We ran rev-vdW-DF2 on the reaction Ru(dmbd)(CO)2* → Ru(CO)2* + dmbd* on Ru(10-11) (dmbd: 2,3-dimethylbutadiene) (remark: DFT didn't follow the whole path) and found that its r(Ru···C) of the scissile bond in the transition structure is 2.89 angstrom, its abs(ν<sub>imag</sub>) at the TS, rigid slab is 69 1/cm, its total net Bader charge of the adsorbed species in the TS geometry is -1.32 e and its ΔZPE‡ (forward) is -0.16 eV.